Calculated properties

When MgLaZnIn2 (100) (space group No. 119) (film thickness 9.0 Å) is calculated with MS0 (remark: doubtful: it includes the strain energy of another functional's geometry), the surface formation energy is 1.0 J/m^2.
We ran HSE on In2AlPAs2 (100) (space group No. 119) (film thickness 8.3 Å) and found that its average nearest-neighbour interatomic distance is 2.491 Å, its slab thickness d between the centres of the outermost atoms is 6.753 Å and its separation of the closest pair of atoms is 2.426 Å.
We ran SOGGA11 on a neutral vacant aluminum site in TaCu2Al (space group No. 123) (simulation box of 32 atoms) and found that its density of states within about 0.4 eV of the Fermi energy is 0.555 states/eV per atom.
We ran LDA on a neutral niobium antisite on the aluminum site in AlNbO4 (space group No. 13) (simulation box of 48 atoms) and found that its net magnetic moment of the simulation cell (spin only) is 1.997 μB and its maximum spin magnetic moment on a single atom is 0.785 μB.
We ran HSE on a neutral scandium antisite on the zinc site in ScPt2Zn3 (space group No. 191) (36-atom supercell, elemental reference states) (remark: doubtful: it includes the strain energy of another functional's geometry) and found that its defect formation energy is -0.2 eV.
When AuF2 (space group Cmce) is calculated with rVV10, the a is 6.008 Å, the lattice constant b is 6.014 Å, the lattice parameter c is 5.231 Å, the density is 8.258 g/cc, the average nearest-neighbour interatomic distance is 2.130 Å and the mean bond length at the F site for 2-fold coordination is 2.130 Å.
When a neutral vacant selenium site (site 1 of 2) in Mo2S3Se (space group No. 160) (36-atom supercell, elemental reference states) is calculated with r²SCAN-L (remark: doubtful: it includes the strain energy of another functional's geometry), the defect formation energy is 2.3 eV.
When ScTi2Ru3 (101) (space group No. 123) (film thickness 11.7 Å) is calculated with HSE (remark: doubtful: it includes the strain energy of another functional's geometry), the surface formation energy is 2.8 J/m^2.
We ran PET-OMat-S (machine-learned potential) on Ag substituting for Ir in Ca2Ir2GaAl (space group C2/c) (1 in 8) and found that its energy of substitution is 0.9 eV.
When CsTiTeSe (space group No. 9) is calculated with SevenNet-0 (machine-learned potential), the mean atomic volume is 40 Å³/atom.
We ran r²SCAN on the (001) surface of PtSi2 (space group Pnnm) (12.5 Å film) and found that its average nearest-neighbour interatomic distance is 2.384 Å, its slab thickness d between the centres of the outermost atoms is 11.30 Å and its separation of the closest pair of atoms is 2.348 Å.
When FeSeS (space group P21/c) is calculated with HISS, the calculated Eg is 2.8 eV.
When Hf2Sn2PtSe10 (space group Cm) is calculated with rVV10, the bulk modulus B0 is 34 GPa.
We ran HSE on vanadium incorporated on the titanium sublattice in a sheet of HfTiSSe3 (1 in every 6 substituted) (remark: doubtful: the moment doesn't fit the electron count, so bands are partly filled on this k-mesh) and found that its calculated widest gap in the density of states around EF is 0.577 eV, its calculated electronic gap between occupied and empty levels is 0.000 eV, its net magnetic moment of the simulation cell (spin only) is 1.568 μB and its maximum spin magnetic moment on a single atom is 1.818 μB.
When the (010) surface of YSc2PtGa3Ge2 (space group Amm2) (11.9 Å film) is calculated with r²SCAN, the work function φ is 3.5 eV.
When lanthanum incorporated on the molybdenum sublattice in Cr3Si-type Mo3Si (1 in every 24 substituted) is calculated with r²SCAN, the density of states within about 0.4 eV of the Fermi energy is 0.496 states/eV per atom.
When a (001) film of TaV5W6 (about 13 Å thick ({110} on the underlying cubic axes), with Hf for the outermost V) is calculated with GGA-PBEsol, the density of states within about 0.2 eV of the Fermi energy is 0.850 states/eV per atom.
We ran rev-vdW-DF2 on the (001) surface of SiSn (space group Fmmm) (11.0 Å film, hydrogen-capped) (remark: doubtful: it includes the strain energy of another functional's geometry) and found that its γ (relative to bulk and molecular H2) is 0.879 J/m^2.
We ran vdW-DF3-opt1 on PdAu3Cu2In3 (10-10) (space group No. 189) (film thickness 19.8 Å) and found that its work function φ is 5.0 eV.
We ran GGA-PBEsol on the (110) surface of Sc2IrAg (space group Fm-3m) (4.6 Å film) and found that its work function φ is 3.5 eV.
When hafnium incorporated on the tantalum sublattice (8-fold site) in Ta2NbW4 (space group No. 8) (1 in every 8 substituted) is calculated with r²SCAN, the density of states within about 0.4 eV of the Fermi energy is 0.684 states/eV per atom.
When Cl substituting for Te (site 1 of 3) in Hg6SeTe5 (space group P2) (1 in 10) is calculated with HSE, the calculated widest gap in the density of states around EF is 0.595 eV and the calculated electronic gap between occupied and empty levels is 0.000 eV.
When the (311) surface of Sc3Ga (space group Pm-3m) (7.8 Å film) is calculated with GGA-PBEsol, the density of states within about 0.2 eV of the Fermi energy is 1.569 states/eV per atom.
When the (100) surface of LaBiTe (space group Pnma) (4.0 Å film) is calculated with r²SCAN+SOC, the surface formation energy is 0.8 J/m^2.